crystal	space group	system	method	remark	result
cluster of 2 tantalum atoms on hydroxylated monoclinic HfO2(-111) with terminal and bridging OH densities of 2.3 and 2.3 per nm²	-	putative global minimum, including any reaction with the surface	HSE06+D3(BJ)//r²SCAN+rVV10	the same calculation in r2SCAN+rVV10 missed its lab check; may include a change of the surface itself; it reacts with the surface, and a lower structure may well be missing	E_b = [n E_adatom/slab − E_cluster/slab − (n − 1) E_slab]/n 1.34 eV
non-crystalline In–Ga–Zn oxide with [In]:[Ga]:[Zn] = 2:3:1	-	Ga atom (neighbours O at 1.84, 1.85 and 1.85 Å; H at 1.61 Å; nearest metal Ga at 3.08 Å; 1.61 Å from the defect) at an O vacancy holding two H (charge 0; as two H on metals; the missing O was bonded to 1 In and 2 Ga; nearest metals Ga at 1.8 Å, In at 2.2 Å, Ga at 2.4 Å, Ga at 3.4 Å and Ga at 3.8 Å)	r²SCAN ΔSCF	not checked against measurements; a learned potential made the glass	Ga 2p binding energy relative to the average for gallium in the defect-free film -0.19 eV
free-standing (010) slab of polar orthorhombic (Pca21) ZrO2 with 6 cation layers	-	La-doped in the second cation plane, 2 Zr replaced and 1 O removed per 2×1 cell of 54 Å², no adsorbates, polar axis c	r²SCAN+rVV10	not checked against measurements; the k-mesh can miss a band edge	ionization potential (IP) at the face nearest the dopants 7.34 eV; far-side ionization potential (IP) 8.00 eV; electron affinity (E_vac − E_C), near-dopant face 3.31 eV; electron affinity of the far surface 3.97 eV; calculated energy gap (counting any surface states) 4.03 eV
bare Si(111), with adatoms and rest atoms (2×2)	-	surface Si atom (bonded to 3 Si, and to Cl of the adsorbate; 0.2 Å above the adsorbate-free surface's top heavy atom) beside reacted HCl (split into Cl (on Si) and H (on Si)), coverage 0.65 per nm²	HSE06 ΔSCF on r²SCAN+rVV10 geometries	the real surface's full reconstruction is left out; other products may be lower	Si 2p3/2 BE (vs. E_vac of the adsorbate-free surface, one-point calibration to experiment) 105.15 eV; ΔE_B(Si 2p3/2) relative to the substrate line 1.05 eV
bare InAs (110) substrate	-	surface As atom (bonded to 3 In, and to In of the adsorbate; 0.3 Å below the adsorbate-free surface's top heavy atom) beside the adsorbed product of the step InMe3 → InMe2* + Me*, coverage 0.64 × 10¹⁴ cm⁻²	HSE06 ΔSCF on r²SCAN+rVV10 geometries	its lab check passed, but had no case like this; its calibration, in a metal, may not carry over; the product may have lower forms	As 3d5/2 BE (vs. E_vac of the adsorbate-free surface, one-point calibration to experiment) 45.53 eV
GaSb	F-43m	Zn_i at the Sb-terminated core of the 30° Shockley partial, Burgers vector 1/6⟨112⟩, line along ⟨110⟩, glide plane (111), core structure: glide set, with its core atoms paired along the line, one defect per 17.3 Å of line	HSE06 on r²SCAN geometries	not checked against measurements; an electronic state is unsure	equilibrium charge state q at the dislocation core for E_F = E_VBM + E_g/2 0.00 e; stable q (bulk site, E_F − E_V = E_g/2) 0.00 e; Fermi level above the bulk VBM at which the defect in the bulk changes between charge states +2 and 0 0.02 eV
the reaction Si3H8* → SiH3SiHSiH3* + H* on Si-terminated C54-TiSi2(111) precovered with 4.4 CH3CH(CH3)O per nm²	-	1.36 nm² cell	harmonic transition-state theory on RPBE//rev-vdW-DF2	the surface itself rearranges; the layer rearranges into a lower form than its reference; an adsorbed state may be short-lived; it may split as it lands; the layer has a lower arrangement that the search missed; counts from the reactant's rearranged layer; the top may be too high, as its layer is in a higher form than the reactant's; the search may have missed a lower arrangement of the layer; the reactant is unbound in this method, so this means little	decadic logarithm of the forward rate coefficient in s⁻¹ at 200 °C -24.1; decadic logarithm of the forward rate coefficient in s⁻¹ at 300 °C -18.3; decadic logarithm of the forward rate coefficient in s⁻¹ at 400 °C -14.2
NiSi thermal ALD with alternating NiCl2 and SiH2I2 pulses, NiCl2 first, on NiSi(111) with mixed Ni–Si termination	-	doses: 10 Pa for 2 s then 100 Pa for 10 s, with 5 s purges	a mean-field microkinetic model on rev-vdW-DF2 (worse than guessing on published processes)	this model missed its lab check; growth may be false or begin too cold, as the functionals may put it too far downhill; growth from the precursor alone may be false; some by-products' volatility is assumed; no growth of NiSi, with solid NiCl2 favoured; growth may be false, as a reactant would probably just condense	net areal density of Ni atoms added per cycle at 100 °C 0.00 atoms/nm²
MgO	-	magnesium-site palladium (Pd_{Mg}), charge -1, spin 1/2, about D4h symmetry, nucleus: O with 5 Mg at 1.99 to 2.12 Å and 1 Pd at 2.24 Å, 2.24 Å from the atom with the most spin, mean of 4 alike	hybrid DFT (HSE06)	-	local p-channel spin population (PAW-sphere projection) 0.047 electrons
S diffusion into the stepped Ru(10-15) surface	-	1.0 × 10¹⁴ S atoms/cm², from the preferred adsorption site to the preferred site up to 2.15 Å below the surface	r²SCAN+rVV10 on rescaled rev-vdW-DF2 geometries	not checked against measurements; the saddle leads to a state with a displaced host atom	ZPE-uncorrected overall barrier 4.94 eV
ordered Hf0.5Zr0.5O2	Pc	complex formed by hafnium-site tungsten and a vacant hafnium site (W_{Hf}–Va_{Hf}), polar orthorhombic phase, Hf and Zr in alternate (001) planes, charge -3, spin 1/2, about C1 symmetry, nucleus: Zr with 7 O at 2.03 to 2.26 Å, 3.42 Å from the atom with the most spin	r²SCAN on HSE06 geometries	hardly checked against measurements for such a metal; the isotropic part is numerically unsure by about 3 MHz; the isotropic part lacks core polarization; in a test radical the isotropic part was over 25% off the all-electron value	⁹¹Zr isotropic hyperfine coupling constant -5.77 MHz
a-GaZnO (Ga:Zn = 5:1)	-	O atom (bonded to 2 Ga and 1 Zn; 3.14 Å from the defect) at an O vacancy (charge 0; the missing O was bonded to 3 Ga; nearest metals Ga at 1.6 Å, Ga at 1.6 Å, Ga at 2.9 Å, Zn at 3.7 Å and Ga at 3.7 Å)	DFT (r2SCAN)	such values missed their lab check; a learned potential made the glass	C_Q (e²qQ/h) of ¹⁷O 5.89 MHz; electric field gradient asymmetry parameter 0.19
an N vacancy with added H near the interface of Al2O3 on GaN(0001)	-	4.1 Å into the GaN from interface 1, the Ga face, (0001), of GaN against Al2O3	TASK	one site in one model; a metastable level in HSE06; the same calculation in HSE06 missed its lab check	energy of the +1/0 transition level relative to the valence-band edge of GaN 1.45 eV
β-Ga2O3	-	gallium-site palladium (Pd_{Ga}), charge 0, spin 1/2, on the Ga site with 6 O at a mean 2.00 Å, about C1 symmetry, nucleus: Pd with 6 O at 2.00 to 2.23 Å, part of the defect and with the most spin	PBEsol on HSE06 geometries	transition-metal guests' couplings missed their lab check; the orbital term is left out, and may be large	b(¹⁰⁵Pd) [A∥ = a + 2b] -35.1 MHz
elementary step RhH(CO)4* → Rh(CO)4* + H* on NH-covered Rh(111) with 6.0 preadsorbed NH per nm²	-	A = 1.01 nm²	RPBE//rev-vdW-DF2	the layer rearranges into a higher form than its reference, and a lower one may exist; the clean surface's value is doubtful; the top lies below the separated reactants or products	transition-state destabilisation relative to the clean surface, both energies referenced to the gas (positive = less stable) 1.07 eV
AlN	-	complex formed by nitrogen-site carbon and nitrogen-site carbon (C_{N}–C_{N}), charge +3, spin 1/2, about Cs symmetry, nucleus: C with 1 C at 1.34 Å and 2 Al at 2.05 to 2.24 Å, part of the defect and with the most spin	hybrid DFT (HSE06)	-	A_iso(¹³C) 24.1 MHz; axial component b of the carbon-13 hyperfine tensor (A∥ = a + 2b) 31.0 MHz; local spin population from Voronoi analysis 0.334 electrons; N_s↑ − N_s↓ in the atom's PAW sphere 0.009 electrons; local p-channel spin population (PAW-sphere projection) 0.158 electrons
Co	Fm-3m	interstitial O paired with Ti substituting for Co, 1.89 Å pair in a 108-site cell, 4 host atoms common to both first shells, O–Co coordination number 5	DFT (r2SCAN)	-	minimum O-Co distance 1.93 Å
m-O2Zr	-	zirconium-site platinum (Pt_{Zr}), charge -1, spin 1/2, about C1 symmetry, nucleus: O with 1 Pt at 1.98 Å and 2 Zr at 2.02 to 2.15 Å, 1.98 Å from the atom with the most spin	PBEsol on HSE06 geometries	this charge is never the stable one	¹⁷O A_iso -6.90 MHz; anisotropic ¹⁷O hyperfine coupling constant b (A∥ = a + 2b) -2.28 MHz; eQV_zz/h at the ¹⁷O nucleus -5.54 MHz; local spin population from Voronoi analysis 0.014 electrons
reaction MoO2(acac)2* → MoO2(acac)* + acac* on Mo(111)	-	acac: acetylacetonate	RPBE//rev-vdW-DF2	no saddle, as the path falls straight to the products	proposed-path barrier height above the adsorbed initial state 0.15 eV
InP	F-43m	phosphorus recoil atom, 10.9 eV PKA bonded to 4 In, 144-atom supercell, 0 K, recoil along [0.75 0.4 1], 54° from the direction to a bonded neighbor, impact parameter 1.4 Å relative to the P atom 3.9 Å ahead, single trajectory	r²SCAN molecular dynamics	may be off, as a trajectory didn't conserve energy well	kinetic energy of the primary knock-on atom at 4.05 fs 10.44 eV; kinetic energy of the primary knock-on atom at 5.44 fs 10.13 eV; kinetic energy of the primary knock-on atom at 8.3 fs 9.38 eV; kinetic energy of the primary knock-on atom at 11.28 fs 8.58 eV; kinetic energy of the primary knock-on atom at 17.62 fs 7.46 eV; kinetic energy of the primary knock-on atom at 26.07 fs 6.47 eV
an O vacancy with added H and Cl near the interface of Si4O5N2 on Si(001)	-	0.3 Å into the amorphous Si4O5N2 from interface 1	DFT (r2SCAN)	one site in one model; shallow levels aren't counted; its depth differs with its charge	thermodynamically stable charge state across the entire band gap of Si 0.00 e
amorphous Ga-Zn oxide (Ga:Zn = 1:1)	-	O atom (of a hydroxyl; neighbours Ga at 1.88 Å (which has 4 O), Zn at 2.00 Å (5 O); H at 0.966 Å; 0.97 Å from the defect) at interstitial H (charge +1; as a hydroxyl; nearest metals Ga at 2.4 Å, Zn at 2.4 Å, Ga at 3.0 Å, Zn at 3.1 Å and Zn at 3.5 Å)	HSE06 ΔSCF on r²SCAN geometries	a learned potential made the glass; without the cell's charged background, about 0.2 eV higher per unit of positive charge	O 1s binding energy relative to the average for oxygen in the defect-free film 2.01 eV
H2O + Sn(OH)3(OSnF3) → SnF3(OH) + Sn(OH)4 (in water)	-	un-ionized molecules at 1 M in pure water, without explicit solvation	DLPNO-CCSD(T)/CBS//B3LYP-D4 plus ωB97M-V/SMD solvation	checked against only a few measurements	free energy of reaction ΔG_r (T = 25 °C) -6.1 kJ mol⁻¹
Si0.5Ge0.5(100)-2×1 passivated with one chlorine atom per dimer atom	-	one impact of a neutral 25 eV Xe atom, along the normal, straight-in line passing 0.53 Å from Cl (z = +2.0 Å) and 1.22 Å from Ge (z = 0), z from the top, slab at 0 K, depth convention positive below the host's highest atom	r²SCAN molecular dynamics	one trajectory, not a mean	ΔE_pot at 97.4 fs 10.48 eV; ΔE_pot at 255.9 fs 15.50 eV; ΔE_pot at 423.9 fs 11.67 eV; ΔE_pot at 546.9 fs 11.01 eV; ΔE_pot at 693.9 fs 9.42 eV